First-principles data

LiBH₄ in I4̄ by r2SCAN meta-GGA → enthalpy of formation -0.3 eV/atom [measured: LiBH4 (orthorhombic, Pnma): formation enthalpy = -191 kJ/mol]
MgPdGa₂ in Cmcm by r2SCAN meta-GGA → enthalpy of formation -0.5 eV/atom